* gaseous Nb(NMe2)4, name: tetrakis(dimethylamido)niobium: binary-encounter-Bethe (BEB) theory on Hartree-Fock orbitals with an ωB97M-V threshold (remark: not checked against measurements; Hartree-Fock's electronic state may differ from DFT's) ionization rate constant Kiz for Maxwellian electrons at Te = 2 eV 3.4e-15 m³/s, ionization rate constant Kiz for Maxwellian electrons at Te = 3 eV 1.5e-14 m³/s, ionization rate constant Kiz for Maxwellian electrons at Te = 5 eV 6.5e-14 m³/s, ionization rate constant Kiz for Maxwellian electrons at Te = 10 eV 2.8e-13 m³/s
* gaseous CpH, name: cyclopentadiene: binary-encounter-Bethe (BEB) theory on Hartree-Fock orbitals with an ωB97M-V threshold (remark: not checked against measurements) ionization rate constant Kiz for Maxwellian electrons at Te = 2 eV 4.2e-16 m³/s, ionization rate constant Kiz for Maxwellian electrons at Te = 3 eV 2.8e-15 m³/s, ionization rate constant Kiz for Maxwellian electrons at Te = 5 eV 1.6e-14 m³/s, ionization rate constant Kiz for Maxwellian electrons at Te = 10 eV 7.8e-14 m³/s
* gaseous SiCl2Br2, name: dibromodichlorosilane: binary-encounter-Bethe (BEB) theory on Hartree-Fock orbitals with an ωB97M-V threshold (remark: not checked against measurements) ionization rate constant Kiz for Maxwellian electrons at Te = 2 eV 2.5e-16 m³/s, ionization rate constant Kiz for Maxwellian electrons at Te = 3 eV 2.6e-15 m³/s, ionization rate constant Kiz for Maxwellian electrons at Te = 5 eV 2e-14 m³/s, ionization rate constant Kiz for Maxwellian electrons at Te = 10 eV 1.1e-13 m³/s
* gaseous Sc(NCO)3, name: tris(isocyanato)scandium: binary-encounter-Bethe (BEB) theory on Hartree-Fock orbitals with an ωB97M-V threshold (remark: not checked against measurements; Hartree-Fock's electronic state may differ from DFT's) ionization rate constant Kiz for Maxwellian electrons at Te = 2 eV 1.5e-16 m³/s, ionization rate constant Kiz for Maxwellian electrons at Te = 3 eV 1.6e-15 m³/s, ionization rate constant Kiz for Maxwellian electrons at Te = 5 eV 1.3e-14 m³/s, ionization rate constant Kiz for Maxwellian electrons at Te = 10 eV 7.9e-14 m³/s
* gaseous Sn(OH)3, name: trihydroxotin: binary-encounter-Bethe (BEB) theory on Hartree-Fock orbitals with an ωB97M-V threshold (remark: not checked against measurements) ionization rate constant Kiz for Maxwellian electrons at Te = 2 eV 1.5e-16 m³/s, ionization rate constant Kiz for Maxwellian electrons at Te = 3 eV 1.2e-15 m³/s, ionization rate constant Kiz for Maxwellian electrons at Te = 5 eV 8.8e-15 m³/s, ionization rate constant Kiz for Maxwellian electrons at Te = 10 eV 5e-14 m³/s
* gaseous WO2F, name: fluorodioxotungsten: binary-encounter-Bethe (BEB) theory on Hartree-Fock orbitals with an ωB97M-V threshold (remark: not checked against measurements; Hartree-Fock's electronic state may differ from DFT's) ionization rate constant Kiz for Maxwellian electrons at Te = 2 eV 6.4e-17 m³/s, ionization rate constant Kiz for Maxwellian electrons at Te = 3 eV 6.7e-16 m³/s, ionization rate constant Kiz for Maxwellian electrons at Te = 5 eV 5.6e-15 m³/s, ionization rate constant Kiz for Maxwellian electrons at Te = 10 eV 3.7e-14 m³/s
* gaseous ZnMe(NMe2), name: (dimethylamido)(methyl)zinc: binary-encounter-Bethe (BEB) theory on Hartree-Fock orbitals with an ωB97M-V threshold (remark: not checked against measurements) ionization rate constant Kiz for Maxwellian electrons at Te = 2 eV 6.4e-16 m³/s, ionization rate constant Kiz for Maxwellian electrons at Te = 3 eV 3.8e-15 m³/s, ionization rate constant Kiz for Maxwellian electrons at Te = 5 eV 2e-14 m³/s, ionization rate constant Kiz for Maxwellian electrons at Te = 10 eV 9.8e-14 m³/s
* gaseous GaH(PH3), name: hydrido(phosphine)gallium: binary-encounter-Bethe (BEB) theory on Hartree-Fock orbitals with an ωB97M-V threshold (remark: not checked against measurements) ionization rate constant Kiz for Maxwellian electrons at Te = 2 eV 8.5e-16 m³/s, ionization rate constant Kiz for Maxwellian electrons at Te = 3 eV 4.6e-15 m³/s, ionization rate constant Kiz for Maxwellian electrons at Te = 5 eV 2.1e-14 m³/s, ionization rate constant Kiz for Maxwellian electrons at Te = 10 eV 8.4e-14 m³/s
* gaseous Rh(NH2)2, name: diamidorhodium: binary-encounter-Bethe (BEB) theory on Hartree-Fock orbitals with an ωB97M-V threshold (remark: not checked against measurements; its ionization threshold is unsure; Hartree-Fock's electronic state may differ from DFT's) ionization rate constant Kiz for Maxwellian electrons at Te = 2 eV 3.9e-16 m³/s, ionization rate constant Kiz for Maxwellian electrons at Te = 3 eV 2.7e-15 m³/s, ionization rate constant Kiz for Maxwellian electrons at Te = 5 eV 1.6e-14 m³/s, ionization rate constant Kiz for Maxwellian electrons at Te = 10 eV 7.6e-14 m³/s
* gaseous OsO, name: osmium monoxide: binary-encounter-Bethe (BEB) theory on Hartree-Fock orbitals with an ωB97M-V threshold (remark: not checked against measurements; its ionization threshold is unsure; Hartree-Fock's electronic state may differ from DFT's; a ground state's spin is unsure; spin-contaminated; lacks the spin-orbit correction) ionization rate constant Kiz for Maxwellian electrons at Te = 2 eV 3.1e-16 m³/s, ionization rate constant Kiz for Maxwellian electrons at Te = 3 eV 2.1e-15 m³/s, ionization rate constant Kiz for Maxwellian electrons at Te = 5 eV 1.2e-14 m³/s, ionization rate constant Kiz for Maxwellian electrons at Te = 10 eV 5.3e-14 m³/s
* gaseous Al(iPr), name: isopropylaluminium: binary-encounter-Bethe (BEB) theory on Hartree-Fock orbitals with an ωB97M-V threshold (remark: not checked against measurements) ionization rate constant Kiz for Maxwellian electrons at Te = 2 eV 1.2e-15 m³/s, ionization rate constant Kiz for Maxwellian electrons at Te = 3 eV 5.8e-15 m³/s, ionization rate constant Kiz for Maxwellian electrons at Te = 5 eV 2.6e-14 m³/s, ionization rate constant Kiz for Maxwellian electrons at Te = 10 eV 1.1e-13 m³/s
* gaseous Ir(cod), name: (1,5-cyclooctadiene)iridium: binary-encounter-Bethe (BEB) theory on Hartree-Fock orbitals with an ωB97M-V threshold (remark: not checked against measurements; Hartree-Fock's electronic state may differ from DFT's) ionization rate constant Kiz for Maxwellian electrons at Te = 2 eV 1.7e-15 m³/s, ionization rate constant Kiz for Maxwellian electrons at Te = 3 eV 9.2e-15 m³/s, ionization rate constant Kiz for Maxwellian electrons at Te = 5 eV 4.6e-14 m³/s, ionization rate constant Kiz for Maxwellian electrons at Te = 10 eV 2e-13 m³/s